Crystal  Space group  System  Functional  Remark  Result  observed
AlSbO$_{4}$  No. 13  -  a calculation of effective masses (r2SCAN on HSE06's structure, without spin-orbit coupling)  -  average hole effective mass 2.93 m_e; DOS effective mass of electrons m$_{de}$ 0.34 m_e; lightest principal electron mass 0.32 m_e; m*$_{e}$ along the heaviest axis 0.39 m_e; energy separation to the next conduction band at the CBM 2.81 eV; hole density-of-states effective mass 7.12 m_e  -
VAlO$_{4}$  No. 2  -  r2SCAN  -  formation enthalpy -2.86 eV/atom  -
In$_{2}$RbBrCl$_{2}$  No. 71  -  HSE06  -  computed E$_{g}$ 2.97 eV  -
CuAgBaLi$_{2}$Se$_{3}$  No. 63  -  r2SCAN  -  cell volume per atom 22.8 Å³ per atom  -
BaF$_{6}$  No. 70  -  r2SCAN  -  net spin moment 0.00 μ_B/atom  -
K$_{2}$TaO$_{6}$P  No. 62  window: 120 400  r2SCAN+rVV10  -  ω$_{max}$(Γ) without LO-TO splitting 1212 1/cm  -
ilmenite-type LiAsO3  R-3  -  r2SCAN  -  ρ 4.54 g/cc; signed distance to the hull of all other phases (positive above) -39 meV per atom; cohesive energy E$_{c}$ 4.31 eV/atom  LiAsO3 (C2/c): density = 3.66 g/cm³ (single crystal, pycnometry)
Ca2La3Ge3  P63/mcm  -  PBE  -  maximum atomic magnetic moment μ$_{max}$ 0.07 Bohr magnetons; saturation magnetic polarisation J$_{s}$ 0.04 T; absolute value of the spin polarization at E$_{F}$ 33 %; magnetic energy difference ΔE = E$_{other}$ − E$_{FM}$ (lowest-energy other order) 9 meV per magnetic atom  -
Tl$_{3}$BH$_{4}$Br$_{2}$  No. 44  -  r2SCAN+rVV10  -  formation enthalpy -0.41 eV/atom  -
Sb$_{2}$TeSe$_{2}$  No. 166  -  HSE06  -  computed minimum direct band gap 0.82 eV  -
SnCuHf  No. 186  -  PBEsol  -  resistivity ρ at 300 K 33.1 μΩ-cm  -
Co$_{3}$BiLi$_{2}$O$_{8}$  No. 166  -  r2SCAN+U  -  cell volume per atom 10.1 Å³ per atom  -
anatase TiO$_{2}$  -  -  a calculation of effective masses (r2SCAN on HSE06's structure, without spin-orbit coupling)  -  ⟨m$_{h}$*⟩ (r²SCAN) 1.71 m_e; DOS effective mass of electrons m$_{de}$ 0.94 m_e; lightest principal electron mass 0.46 m_e; m*$_{e}$ along the heaviest axis 4.25 m_e; energy separation to the next conduction band at the CBM 0.72 eV; hole density-of-states effective mass 4.25 m_e  hole mass = 0.8 m_e (anatase, 298 K), electron mass = 1 m_e (anatase, smallest effective mass, slightly oxygen-deficient)
Cs4ZnGe3Cl12  R3m  -  a learned potential, harmonic, on a structure that the potential relaxed and DFT didn't  -  MLIP-predicted lowest ω$_{opt}$(Γ) (< 0 if imaginary) 23 1/cm; ω$_{max}$(Γ) (MLIP, no LO-TO splitting) 318 1/cm; lowest cell-doubling zone-boundary phonon frequency (MLIP, imaginary modes shown as negative) -29 1/cm; frequency of the most unstable phonon mode with a machine-learned interatomic potential (negative, or 0 if all modes are stable) -29 1/cm; highest phonon frequency from a machine-learned interatomic potential 324 1/cm  -
Ru$_{2}$YSi$_{2}$  No. 139  -  r2SCAN, for the best-conducting or the mean polarisation  above a zero of ε1 at 2.55 eV that is too damped to count  lowest plasmon excitation energy (polarization-averaged or polarized along the best-conducting direction) 18.24 eV  -
HfGe$_{2}$O$_{6}$  No. 146  -  HSE06  -  computed minimum direct band gap 6.20 eV  -
TiCa$_{2}$GeO$_{6}$  No. 14  -  DD-r2SCANH with spin-orbit coupling  -  smallest vertical gap relative to the band gap E$_{g}$, both from DD-r2SCANH 0.03 eV  -
BeTaB  No. 187  wavelength: 633, thickness: 10  PBEsol  -  lowest plasma energy E$_{p}$ over electric-field directions 1.88 eV; reflectance R at λ = 633 nm 51 %; Q$_{LSP}$ (−ε′/ε″) at 633 nm 0.00; color coordinate L* 76; color coordinate a* 0.00; b* value 1  -
Na2AgSb  Cmcm  -  r2SCAN+rVV10 with independent particles and r2SCAN+rVV10's gap, at long wavelengths  -  long-wavelength birefringence in the independent-particle approximation 0.817; independent-particle refractive index in the long-wavelength limit 3.37  -
BeSr$_{3}$O$_{4}$  No. 167  -  r2SCAN  -  clamped-ion permittivity ε$_{∞}$ computed with the r2SCAN functional 3.38  -
Co$_{2}$YSi$_{2}$  No. 139  -  r2SCAN+rVV10  -  formation enthalpy -0.78 eV/atom  -
Cu$_{2}$Lu$_{2}$Se$_{3}$S  No. 11  -  r2SCAN+D4  -  ρ 7.21 g/cc; signed distance to the hull of all other phases (positive above) 16 meV per atom  -
rhombohedral GaLaO$_{3}$  -  -  r2SCAN  without LO-TO splitting  top zone-centre optical mode 719 1/cm  -
Y2AlSi2  Immm  wavelength: 300, thickness: 10  PBE  -  lowest plasma energy E$_{p}$ over electric-field directions 2.98 eV; reflectance R at λ = 300 nm 54 %; Q$_{LSP}$ (−ε′/ε″) at 300 nm 0.28; color coordinate L* 77; color coordinate a* 1; b* value 2  -